First-principles data

formula	symmetry	case	theory	remark	specific surface energy [J m-2]
tetragonal Rb$_2$MgV$_2$O$_7$	P-42$_1$m	(102) slab	r²SCAN+U	-	0.4
chalcopyrite CaGeN$_2$	-	(301) slab	r²SCAN	-	1.6
EuZn2Sn2	P4/nmm	(112) surface	r²SCAN+rVV10	-	0.8
monoclinic La$_{12}$Y$_{11}$ScO$_{24}$(O$_2$)$_{12}$	Cm	(001) slab	r²SCAN	-	0.9
tetragonal YAg$_{16}$In$_7$B$_8$S$_{32}$	I-4	(101) slab	r²SCAN	-	0.3
NaBaBO3	C2/m	(110) surface	r²SCAN	-	0.7
monoclinic NaSrBO$_3$	P2$_1$/c	(100) slab	r²SCAN	-	0.7
orthorhombic HfCoSi	Pnma	(210) slab	r²SCAN	-	2.3
MgB4	Pnma	(101) surface	r²SCAN	-	2.1
orthorhombic Cu$_2$CdGeTe$_2$S$_2$	Pmn2$_1$	(230) slab	r²SCAN	perhaps lowered by a distortion	0.3
monoclinic Ag$_2$SnSe$_3$	Cc	(112) slab	r²SCAN+rVV10	may be polar	0.5
hexagonal BaZnOSe	P6$_3$mc	(20-21) slab	r²SCAN	-	0.5
triclinic NaCdGeAs$_2$	P-1	(110) slab	r²SCAN	-	0.3
trigonal SrZn$_4$Te$_5$	P3m1	(11-21) slab	r²SCAN+rVV10	-	0.3
tetragonal Ba$_3$O$_2$	I4$_1$md	(101) slab	r²SCAN	-	0.3
rhombohedral HgGaSbTe	R3m	(01-15) slab	r²SCAN	-	0.4